Computed values

With r²SCAN+rVV10, we obtain for a (112̄0) slab of Zr₅SiSb₃ [P6₃/mcm] a surface energy γ of 1.6 J/m2.
Calculations on a (201) slab of ScNiSn [Pnma] (spin-unpolarized) with DFT (r2SCAN) yield a surface energy γ of 1.4 J/m2.
With r²SCAN+rVV10, we obtain for a (211) slab of Ti₂MoIr [Fm3̄m] a surface energy γ of 3.2 J/m2.
Calculations on a (112̄0) slab of Ti₂TaMo₂ [R3̄m] with DFT (r2SCAN) yield a surface energy γ of 2.5 J/m2.
Calculations on a (113) slab of Fe₃Ir₈ [C2/m] with DFT (r2SCAN) yield a surface energy γ of 2.3 J/m2.
With r²SCAN+rVV10, we obtain for the (10-11) surface of Sc2MoO6 [P321] a surface energy γ of 1.2 J/m2.
With DFT (r2SCAN), we obtain for a (011̄2) slab of Pd₃AuGa₄ [R3] a surface energy γ of 1.1 J/m2.
Calculations on a (013) slab of Ga₇SbP₈Se₃₂ [I222] with r²SCAN+rVV10 (remark: may be polar) yield a surface energy γ of 0.3 J/m2.
With DFT (r2SCAN), we obtain for the (132) surface of Rh6AuIn5 [Cmmm] a surface energy γ of 1.4 J/m2.
Calculations on a (011) slab of double perovskite LiLa₂RuO₆ with DFT (r2SCAN) yield a surface energy γ of 1.0 J/m2.
With r²SCAN+rVV10, we obtain for a (112̄1) slab of ordered Hg₀.₂Cd₀.₈Se [P3m1] a surface energy γ of 0.4 J/m2.
Calculations on a (001) slab of LaAuBi₂ [P4/nmm] with r²SCAN+rVV10 yield a surface energy γ of 0.9 J/m2.
With DFT (r2SCAN), we obtain for a (211) slab of Fe₂WO₆ [P4₂/mnm] a surface energy γ of 0.8 J/m2.
With r²SCAN+rVV10, we obtain for a (001) slab of trichromium dicarbide [Cmcm] a surface energy γ of 2.5 J/m2.
With DFT (r2SCAN), we obtain for a (0001) slab of Ca₂Mg₁₂Pt₇ [P6̄] a surface energy γ of 1.0 J/m2.
With r²SCAN+rVV10, we obtain for a (022̄1) slab of α-quicksilver a surface energy γ of 0.5 J/m2.
With r²SCAN+rVV10, we obtain for the (20-1) surface of LuSb15Br48 [Cm] a surface energy γ of 0.1 J/m2.
With DFT (r2SCAN), we obtain for the (11-3) surface of Ca2LaRuO6 [Pc] a surface energy γ of 1.2 J/m2.
With DFT (r2SCAN), we obtain for a (213̄0) slab of NbCoRu [P6₃/mmc] a surface energy γ of 2.6 J/m2.
With DFT (r2SCAN), we obtain for a (101) slab of ordered Cs₀.₂₅Na₀.₇₅Li₃SiO₄ [I4/m] (remark: may be polar) a surface energy γ of 0.8 J/m2.
Calculations on a (110) slab of Ti₃MoIr [I4mm] with DFT (r2SCAN) yield a surface energy γ of 2.2 J/m2.
With DFT (r2SCAN), we obtain for a (110) slab of iron cobaltite [Imma] a surface energy γ of 1.3 J/m2.
Calculations on a (210) slab of Pr₂HgSi₂ [P4/mbm] with DFT (r2SCAN) yield a surface energy γ of 1.0 J/m2.
Calculations on a (131) slab of Sm₃InS₆ [Cmc2₁] with DFT (r2SCAN) yield a surface energy γ of 0.7 J/m2.